* SiGe (space group F-43m) doped with 8.7×10²⁰ cm⁻³ Ga occupying 3.7% of the Si sublattice, ordered alloy, periodically repeated neutral dopants, lattice constants fixed at the undoped r2SCAN values, no SOC: HSE06 on r2SCAN geometries (remark: not checked against measurements) impurity potential seen by holes 0.43 eV from EV at a crystal momentum transfer of 0.65 Å⁻¹ (rms matrix element × V_cell) 50 eV Å³
* Ge (Fd-3m) with In on 0.781% of the Ge sites (3.4×10²⁰ cm⁻³), periodic array of neutral dopants, at the undoped r2SCAN lattice, no spin-orbit coupling, conduction band edge taken at L: TASK on r2SCAN geometries (remark: not checked against measurements) impurity potential seen by holes 0.28 eV from EV at a crystal momentum transfer of 0.48 Å⁻¹ (rms matrix element × V_cell) 82 eV Å³
* GaAs (F-43m) with C on 3.12% of the As sites (6.9×10²⁰ cm⁻³), periodic array of neutral dopants, at the undoped r2SCAN lattice, no spin-orbit coupling: LAK on r2SCAN geometries (remark: not checked against measurements) impurity potential seen by holes 0.27 eV from EV at a crystal momentum transfer of 0.55 Å⁻¹ (rms matrix element × V_cell) 48 eV Å³
* Ge (Fd-3m) with Al on 1.85% of the Ge sites (8.1×10²⁰ cm⁻³), periodic array of neutral dopants, at the undoped r2SCAN lattice, no spin-orbit coupling, conduction band edge taken at L: HSE06 on r2SCAN geometries (remark: not checked against measurements) impurity potential seen by holes 0.47 eV from EV at a crystal momentum transfer of 0.64 Å⁻¹ (rms matrix element × V_cell) 20 eV Å³